Calculated properties

La2CeAu2Zn2Si4 [Immm] by r²SCAN -> Au quadrupolar coupling constant CQ (absolute value) 393 MHz, highest Au NQR frequency 198 MHz
Ba3(AsO4)2 [R-3m], V_{As} by r2SCAN with HSE06 band edges -> number of unpaired spins in charge state -4 1
Rb4CuAuAs2 [C2/m] by r2SCAN+rVV10 -> Vzz at the Au nucleus -53.0 ×10²¹ V/m², ηQ(Au) 0.04, Au quadrupolar coupling constant CQ (absolute value) 701 MHz, highest Au NQR frequency 350 MHz
2H-CuInO2 by GW (G0W0@r2SCAN) -> calculated minimum direct band gap 2.57 eV, calculated Eg (with SOC) 1.77 eV, calculated min. direct gap (incl. SOC) 2.52 eV